Cu₃Ge₄La₂Rh (space group P4̄m2, no. 115) by r²SCAN -> unscreened free-carrier plasma energy ħω_p 4.06 eV, minimum Drude plasma frequency over polarization directions 3.34 eV, lowest plasmon energy 14.86 eV, localized surface plasmon resonance quality factor −ε_1/ε_2 at 633 nm 0.08, solar-weighted absorptance of an optically thick sample 41 %, visible transmittance T_vis at a film thickness of 10 nm 27 %
MoRh₃V₂ (space group P4/mmm, no. 123) by r²SCAN -> unscreened free-carrier plasma energy ħω_p 6.68 eV, minimum Drude plasma frequency over polarization directions 5.66 eV, lowest plasmon energy 10.40 eV, solar-weighted absorptance of an optically thick sample 32 %, visible transmittance T_vis at a film thickness of 10 nm 9 %, width of the hyperbolic region 0.00 eV
Ag₃Au₈Cu₂ (space group P2/m, no. 10) by r²SCAN -> unscreened free-carrier plasma energy ħω_p 6.64 eV, minimum Drude plasma frequency over polarization directions 6.08 eV, localized surface plasmon resonance quality factor −ε_1/ε_2 at 633 nm 2.2, solar-weighted absorptance of an optically thick sample 21 %, visible transmittance T_vis at a film thickness of 10 nm 46 %, width of the hyperbolic region 0.00 eV
AuIr₄Sc₅ (space group P4/mmm, no. 123) by r²SCAN -> unscreened free-carrier plasma energy ħω_p 4.46 eV, minimum Drude plasma frequency over polarization directions 4.30 eV, lowest plasmon energy 12.40 eV, localized surface plasmon resonance quality factor −ε_1/ε_2 at 633 nm 0.77, solar-weighted absorptance of an optically thick sample 38 %, visible transmittance T_vis at a film thickness of 10 nm 43 %